Within HISS, a Si dangling bond backed by three O close to the nitrided-SiO2/Si0.75Ge0.25(110) interface, with Si0.75Ge0.25(110) strained to match Si (6.1 Å into the amorphous SiO2 from interface 1, total charge 0, reaction: Si• + HF → Si-F + H) (remark: one path at one site in one model; not checked against measurements) is found to have an energy of the separated products relative to the separated reactants of -1.12 eV.
A Si dangling bond (backed by three Si, a centre of the Pb family) near the interface of SiO2 on Si(110) (0.9 Å into the Si from interface 1, total charge 0, reaction: Si• + HF → Si-F + H) was studied in RPBE (remark: one path at one site in one model; not checked against measurements), where its energy of the separated products relative to the separated reactants equals 0.54 eV.
a dangling bond of N3≡Ga• type near the SiO2 interface with both polar faces of Al0.25Ga0.75N (0.6 Å into the Al0.25Ga0.75N from interface 1, the metal face, (0001), of Al0.25Ga0.75N against SiO2, total charge 0, reaction: Ga• + HF → Ga-F + H) was studied in hybrid DFT (HSE06) (remark: one path at one site in one model; not checked against measurements), where its energy of the separated products relative to the separated reactants equals 0.65 eV.
Within DFT (r2SCAN), a •N≡Ga3 center near the interface of Al2O3 on GaN(0001) (1.1 Å into the GaN from interface 2, the N face, (000-1), of GaN against Al2O3, total charge 0, reaction: N• + H2 → N-H + H) (remark: one path at one site in one model; not checked against measurements) is found to have an energy of the separated products relative to the separated reactants of -0.12 eV.
Within RPBE, a Si dangling bond (backed by three Si) near the interface of HfO2/SiO2 on Si(001) (0.6 Å into the Si from interface 4, the lower (001) face of Si against SiO2, total charge 0, reaction: Si• + HF → Si-F + H) (remark: one path at one site in one model; not checked against measurements) is found to have an energy of the separated products relative to the separated reactants of 0.96 eV.
an N dangling bond (backed by three Ga) near the interface of HfO2 on GaN(0001) (1.1 Å into the GaN from interface 2, the N face, (000-1), of GaN against HfO2, total charge 0, reaction: N• + H2 → N-H + H) was studied in hybrid DFT (HSE06) (remark: one path at one site in one model; may include a change elsewhere in the stack; not checked against measurements), where its energy of the separated products relative to the separated reactants equals -0.07 eV.
Ge_2Si≡Ge• near SiO2 on relaxed Si0.25Ge0.75(001) (0.5 Å into the Si0.25Ge0.75 from interface 2, total charge 0, reaction: Ge• + H2 → Ge-H + H) was studied in r²SCAN+rVV10 (remark: one path at one site in one model; the same calculation in HSE06 missed its lab check), where its energy of the separated products relative to the separated reactants equals 1.44 eV.
a Ge3≡Ge• dangling bond near the SiO2/Ge(001) interface (0.7 Å into the Ge from interface 1, total charge 0, reaction: Ge• + HCl → Ge-Cl + H) was studied in RPBE (remark: one path at one site in one model; an end point may not be fully relaxed; not checked against measurements), where its energy of the separated products relative to the separated reactants equals 2.22 eV.